CaLaGaHfO6(010) slab in Pc by r2SCAN => E_vac − E_VBM 6.30 eV
Na2LuBiTe4(110) slab in Imma by r2SCAN+rVV10 => E_vac − E_VBM 5.05 eV
Ba2Ca2LaFe5O13(010) slab in Ima2 by r2SCAN+U => E_vac − E_VBM 5.08 eV
CaAs2O6(10-11) slab in P-31m by r2SCAN => E_vac − E_VBM 7.39 eV